Simulation summary

* NbLi3S2Se2 (space group Cmm2, no. 35), ε_biax = +1.6% in the (100) plane: DFT-HSE06 volume per atom 30.1 Å³/atom
* Cu3Au-type SnPd3, ε_biax = +1.5% in the (111) plane: PET-OMAD-S (machine-learned potential) energy difference ΔE with respect to the unstrained lattice 5.678 meV atom⁻¹, average in-plane stress (tensile positive) 3.689 GPa
* Hg2Pb2SSe3 (space group Cm, no. 8): MACE-MPA-0 (machine-learned potential) (remark: doubtful: it relaxed to a cell whose proportions differ from the given one's by over 8%) volume per atom 29.4 Å³/atom
* In4Ni2Pt (space group R-3m, no. 166): SevenNet-l3i5 (machine-learned potential) formation enthalpy -0.20 eV atom⁻¹
* Al5Cu3PtIr (space group P4mm, no. 99): DFT-r2SCAN volume per atom 13.3 Å³/atom
* ZnHg4Se4Te (space group Imm2, no. 44), ε_biax = +2% in the (001) plane: Stillinger-Weber (force field) volume per atom 28.6 Å³/atom
* ZrNbSi4C6 (space group Pmm2): MACE-MPA-0 (machine-learned potential) volume per atom 12.0 Å³/atom
* wakefieldite (VYO4), ε_biax = -2% in the (100) plane: DFT-r2SCAN average in-plane stress (tensile positive) -7.473 GPa
* Al2Rh3Ni3 (space group Pmmm, no. 47): optB88-vdW (remark: doubtful: it includes the strain energy of another functional's geometry) formation enthalpy -0.46 eV atom⁻¹
* Zr3S4Te2 (space group P-3m1, no. 164): r2SCAN+rVV10 density of states N(E) averaged over approximately EF ± 0.2 eV 0.211 states/eV per atom
* Al4Cr3 (space group I4/mmm, no. 139), -2.4% biaxial (001) strain at constant perpendicular cell length: SCAN+rVV10 total magnetic moment per atom 0.29 μB/atom
* Sn3In3Au4 (space group P3m1, no. 156): MS2 (remark: doubtful: it includes the strain energy of another functional's geometry) formation enthalpy -0.24 eV atom⁻¹
* AlCuRu2 (space group P4/mmm, no. 123): DFT-PBEsol formation enthalpy -0.11 eV atom⁻¹
* Mn2Cd2SSe3 (space group P1, no. 1), +2.4% strain applied along the [001] axis: DFT-r2SCAN cell parameter a 4.137 Å, lattice parameter b 6.810 Å, length of lattice vector c 7.452 Å, mass per unit volume 4.774 g/cc, mean nearest-neighbour distance 2.529 Å, minimum first-shell distance around S 2.457 Å
* CrTa2 (space group I4/mmm, no. 139), -0.5% strain applied along the [110] axis: DFT-HSE06 density of states N(E) averaged over approximately EF ± 0.2 eV 0.820 states/eV per atom, Fermi-surface average of vF 4.285 10⁵ m/s, energy difference ΔE with respect to the unstrained lattice 0.232 meV atom⁻¹, uniaxial tensile stress (negative in compression) -0.569 GPa
* Cu2AgS2O10 (space group C2/m, no. 12): DFT-r2SCAN RI at 589 nm 1.100, optical extinction coefficient at a wavelength of 589 nm 0.781, RI at 193 nm 1.771, optical extinction coefficient at a wavelength of 193 nm 0.109